ZnSe (zinc selenide), vacancy-vacancy pair (VZn–VZn), charge -2, atom: Se with 1 Se at 2.44 Å and 2 Zn at 2.49 Å, 1.9 Å from the defect by r2SCAN ΔSCF (remark: such values missed their lab check, which had only other elements; less sure, as charge may have moved towards the hole) => Se 3d XPS chemical shift relative to the defect-free host -0.18 eV, screening contribution to the Se 3d binding-energy shift with respect to the pristine crystal -0.20 eV